Simulation summary

| Compound | System | Theory | Remark | Result |
|---|---|---|---|---|
| near-interface C dangling bond with three Si back-bonds at SiO2 on both polar faces of 4H-SiC, in model 3 | 0.8 Å into the 4H-SiC from interface 2, the C face, (000-1), of 4H-SiC against SiO2, total charge 0, reaction: C-H → bare C + H on a nearby anion | HISS | one path at one site in one model; the same calculation in HSE06 missed its lab check | forward energy barrier 3.12 eV |
| SiO2/Si(001) (model 3) | Si dangling bond (backed by three Si, a centre of the Pb family) near the interface, 0.9 Å into the Si from interface 1, total charge 0, reaction: Si-H + NH3 → Si-NH2 + H2 | hybrid DFT (HSE06) | one path at one site in one model; not checked against measurements | forward energy barrier 1.30 eV; reverse activation energy 1.06 eV; energy of reaction (final minus initial state) 0.24 eV |
| O vacancy near the interface of HfO2/SiO2 on Si(001) (model 2) | 2.6 Å into the amorphous SiO2 from interface 1, the upper (001) face of Si against SiO2, total charge 0, reaction: Si-Si + H2O → Si-OH + H-Si | HISS | one path at one site in one model; may include a change elsewhere in the stack; not checked against measurements | forward energy barrier 0.96 eV; reverse activation energy 3.66 eV; energy of reaction (final minus initial state) -2.70 eV |
| silicon dangling bond back-bonded to three silicon atoms near the interface of HfO2 with Si(001) | 0.6 Å into the Si from interface 1, the upper (001) face of Si against HfO2, total charge -1, reaction: Si-H + H in a bond of the channel → bare Si + H2 | hybrid DFT (HSE06) | one path at one site in one model; this method missed its lab check | forward energy barrier 0.87 eV |
| an As dangling bond (backed by two Ga and one In) near the interface of Al2O3 on In0.5Ga0.5As(110) | 1.0 Å into the In0.5Ga0.5As from interface 1, the upper (110) face of In0.5Ga0.5As against Al2O3, total charge 0, reaction: among the atoms of As• + HCl, a step that breaks As-Ga, Al-O, Al-O, Al-O, Al-Cl and O-H and forms As-Cl, Ga-O, Al-O, Al-H, O-Al, Al-O and Al-H | HISS | one path at one site in one model; a more direct path may be much lower; may include a change elsewhere in the stack; the reactants have a lower arrangement; not checked against measurements | forward energy barrier 2.81 eV |
| a Si dangling bond (backed by one Ge, one O and one Si) near the interface of SiO2 on Si0.5Ge0.5(001) strained to Si | 0.7 Å into the Si0.5Ge0.5 from interface 2, total charge 0, reaction: Si-H + H2O → Si-OH + H2 | DFT (r2SCAN) | one path at one site in one model; an end point may not be fully relaxed; not checked against measurements | forward energy barrier 1.52 eV; reverse activation energy 1.44 eV; energy of reaction (final minus initial state) 0.08 eV |
| interfacial Si dangling bond with two Si and one Ge neighbours at HfO2/SiO2 on Si0.75Ge0.25(001) coherently strained to Si | 0.4 Å into the Si0.75Ge0.25 from interface 1, the upper (001) face of Si0.75Ge0.25 against SiO2, total charge 0, reaction: Si-H + H′2 → Si-H′ + HH′ | r2SCAN+rVV10 | one path at one site in one model; more than one step, with one saddle converged; the same calculation in HSE06 missed its lab check | forward energy barrier 2.73 eV; reverse activation energy 2.39 eV |
| •Al≡N3 center near the Si3N4 interface with polar Al0.25Ga0.75N surfaces | 0.7 Å into the Al0.25Ga0.75N from interface 1, the metal face, (0001), of Al0.25Ga0.75N against Si3N4, total charge 0, reaction: Al-H → bare Al + H on a nearby anion | hybrid DFT (HSE06) | one path at one site in one model; not checked against measurements | forward energy barrier 2.26 eV; reverse activation energy 0.10 eV; energy of reaction (final minus initial state) 2.16 eV |